{"formula": "Y3Ir2Sn4", "sg": "C2/m", "xc": "r2SCAN", "bulk modulus [GPa]": 88}
{"formula": "Ca1 Mn2 P2", "sg": "P-3m1", "xc": "r2SCAN", "electrons per atom (filled shells, Mn 3d)": 5.5, "band centre from the valence band top (filled shells, Mn 3d) [eV]": -2.74, "electrons per atom (filled shells, P 3p)": 4.6, "band centre from the valence band top (filled shells, P 3p) [eV]": -2.68}
{"formula": "zirconium monosulfide (ZrS)", "sg": "P4/nmm", "xc": "r2SCAN", "electrons per atom (filled shells, Zr 4d)": 3.2, "band centre from the Fermi level (filled shells, Zr 4d) [eV]": -3.36, "electrons per atom (filled shells, S 3p)": 4.5, "band centre from the Fermi level (filled shells, S 3p) [eV]": -5.59}
{"formula": "Au1 Ga1 S2", "sg": "Pc", "xc": "r2SCAN + spin-orbit coupling", "r2SCAN gap with the coupling [eV]": 1.37}
{"formula": "Br6 Co1 Cs2 Pb1", "sg": "C2/m", "xc": "r2SCAN+U+rVV10", "net moment [μB/atom]": 0.00}
{"formula": "Hf2Cr3Si", "sg": "P63/mmc", "xc": "r2SCAN", "unscreened plasma energy of free electrons [eV]": 2.16, "lowest plasmon [eV]": 19.23, "sunlight absorbed by an opaque piece [%]": 40, "daylight through a 10 nm film [%]": 17, "mean interband ε2 from 800 to 2500 nm": 47}
{"formula": "CH2CoO3", "sg": "R-3", "xc": "r2SCAN+U+rVV10", "electrons per atom (filled shells, O 2p)": 4.9, "band centre from the valence band top (filled shells, O 2p) [eV]": -4.31}
{"formula": "Hf1 In6 Ti5", "sg": "Immm", "xc": "r2SCAN", "states at the Fermi level per eV per atom of its element (Hf 5d)": 0.57, "states at the Fermi level per eV per atom of its element (Ti 3d)": 0.70, "states at the Fermi level per eV per atom of its element (In 5s)": 0.009, "states at the Fermi level per eV per atom of its element (In 5p)": 0.13}